Simulation summary

1. W(cyclo[CCHCHCHCH])Cp adsorbed on W(110): rev-vdW-DF2 nearest-neighbour distance from adsorbate W to surface W 2.61 angstrom, minimum adsorbate–surface C–W distance 2.14 angstrom, length of the longest W-C bond within the adsorbed species 2.38 angstrom, maximum C–C bond distance in the adsorbate 1.50 angstrom